DFT results

compound & symmetry & system & functional & remark & result \\
\hline
SrLa$_{5}$In$_{4}$ & P4/mmm & (110) face, 8.3 Å thick film & r2SCAN+D3(BJ)-ATM+SOC & doubtful: it includes the strain energy of another functional's geometry & γ$_{surf}$ 0.82 J/m^2 \\
TaMo$_{3}$Se$_{8}$ & Imm2 & - & r2SCAN+D3(BJ) & - & unit-cell edge length a 3.342 angstrom; cell parameter along the b axis 25.79 angstrom; c-axis lattice parameter 5.795 angstrom \\
KIrS2 & R-3m & - & GGA-PBEsol & - & hole eff. mass (directional harmonic avg.) 0.846 m_e; shear modulus (VRH average) 43.49 GPa; modulus of elasticity (Hill average) 109.7 GPa; second-order elastic constant C$_{11}$ 187.9 GPa; second-order elastic constant C$_{12}$ 55.35 GPa \\
CdHg$_{4}$Se$_{2}$Te$_{3}$ & R3m & (11$\bar{2}$0) face, 9.0 Å thick film & GGA-PBEsol & - & electron affinity 4.42 eV \\
CsAu$_{2}$As & Cmcm & - & r²SCAN & - & hole eff. mass (directional harmonic avg.) 0.601 m_e \\
TiIr$_{5}$ & Cmmm & neutral iridium vacancy (site 3 of 3), Ir-rich limit, 36-atom supercell & HSE & doubtful: it includes the strain energy of another functional's geometry & formation energy E$_{f}$ 3.02 eV \\
B2 MnPd & - & lithium-for-palladium substitution, 1 of 16 replaced & GGA-PBEsol & - & substitution energy 0.93 eV \\
La$_{6}$InGe$_{2}$ & P$\bar{6}$2m & - & mBEEF & doubtful: it includes the strain energy of another functional's geometry & ΔE$_{f}$ -0.60 eV atom⁻¹ \\
LaIrGe & P6$_{3}$/mmc & neutral germanium vacancy, 24-atom host supercell, chemical potentials taken from the elemental phases & r²SCAN & - & formation energy E$_{f}$ 2.60 eV \\
VW & Cmmm & (100) face, 7.7 Å thick film & GGA-PBEsol & - & mean nearest-neighbour distance 2.550 angstrom; geometric slab thickness excluding atomic radii 5.870 angstrom; minimum distance between any two atoms 2.522 angstrom \\
MgCdSn$_{4}$O$_{6}$ & Cm & - & rVV10 & - & calculated largest spacing between adjacent energy levels near the Fermi level 1.288 eV; calculated energy gap between occupied and unoccupied states 1.288 eV \\
gadolinium niobate & I4$_{1}$/a & (101) face, 9.4 Å thick film & HSE & - & largest atomic spin magnetic moment 6.943 Bohr magnetons \\
copper germanium sulfide & Imm2 & (100) face, 3.7 Å thick film & HSE & doubtful: it includes the strain energy of another functional's geometry & γ$_{surf}$ 0.27 J/m^2 \\
ScAg$_{2}$CoF$_{7}$ & Imma & titanium-for-scandium substitution, 1 of 4 replaced & r2SCAN+rVV10 & not the ground state & calculated largest spacing between adjacent energy levels near the Fermi level 0.797 eV \\
Ru$_{2}$Co$_{3}$ & - & thin (001)-oriented layer, ≈13-Å-thick layer, film plane {110} in the underlying cubic frame, outermost Ru exchanged for Pd & GGA-PBEsol & - & mean nearest-neighbour distance 2.427 angstrom; thickness between the outermost atoms 11.34 angstrom; minimum distance d$_{min}$ from a substitution site to any atom in the rest of the slab 2.499 angstrom \\
Nb$_{3}$Ni & Pm$\bar{3}$n & platinum-for-nickel substitution, 1 of 8 replaced & HSE & - & substitution energy -1.87 eV \\
In4Ga4PSb7 & Pm & Si substituting for Ga (site 1 of 4), 1 in 8 & OFR2 & doubtful: it includes the strain energy of another functional's geometry & substitution energy 1.32 eV \\
LaTiGe$_{3}$ & P6$_{3}$/mmc & neutral interstitial boron, 30-atom supercell & r²SCAN & - & average DOS within approximately ±0.4 eV of the Fermi level 0.377 states/eV per atom \\
MoCoNi & P3m1 & - & EAM (force field) & - & lowest Γ-point phonon frequency excluding acoustic modes (imaginary reported as negative) 71.90 cm-1 \\
Y$_{5}$C & R$\bar{3}$m & - & GAM & - & average DOS within approximately ±0.4 eV of the Fermi level 1.270 states/eV per atom \\
RuSbP & Pmn2$_{1}$ & (110) face, 10.6 Å thick film & r²SCAN & doubtful: it includes the strain energy of another functional's geometry & γ$_{surf}$ 1.23 J/m^2 \\
Hf3VAl2C2 & P3m1 & neutral V vacancy, 32-atom cell, from the pure elements & MS0 & doubtful: it includes the strain energy of another functional's geometry & formation energy E$_{f}$ 3.79 eV \\
Ca2Cu2Si & C2/c & - & PET-OMat-S (machine-learned potential) & - & ΔE$_{f}$ -0.30 eV atom⁻¹ \\
Hf$_{6}$Ni$_{2}$CO & C2/m & - & GGA-PBEsol & - & ΔE$_{f}$ -1.01 eV atom⁻¹ \\
hexagonal Cu₄ScLa & P6/mmm, No. 191 & (101̄0) facet, slab thickness = 3.7 Å & r2SCAN+rVV10 & doubtful & average DOS within approximately ±0.2 eV of the Fermi level 0.851 states/eV per atom \\
Ba$_{2}$MgAu$_{3}$Zn$_{4}$ & P$\bar{4}$m2 & - & GGA-PBEsol & - & average DOS within approximately ±0.4 eV of the Fermi level 0.513 states/eV per atom \\
CoNi$_{2}$ & - & thin (0001)-oriented layer, ≈12-Å-thick layer, film plane {111} in the underlying cubic frame, outermost Ni exchanged for Fe & MVS & - & average DOS within approximately ±0.2 eV of the Fermi level 1.212 states/eV per atom; spin polarization around the Fermi energy -78.12 %; largest atomic spin magnetic moment 2.838 Bohr magnetons \\
YScSb$_{2}$ & Pmmn & (001) face, 8.4 Å thick film & MGGAC & - & ionization potential (IP) 4.08 eV \\
CoIn$_{2}$ & Fddd & (100) face, 3.9 Å thick film & HISS & - & work function φ 4.22 eV \\
Sc$_{4}$GeS$_{3}$ & - & thin (100)-oriented layer, ~8 Å thick & r²SCAN & doubtful & average DOS within approximately ±0.2 eV of the Fermi level 0.319 states/eV per atom \\
Ca5InGa2 & I4/mcm & Zn substituting for Ga, 25% Zn & HSE & - & average DOS within approximately ±0.4 eV of the Fermi level 0.579 states/eV per atom \\
Sc$_{2}$BiO$_{2}$ & I4/mmm & - & DFT-LDA & - & average DOS within approximately ±0.4 eV of the Fermi level 0.133 states/eV per atom \\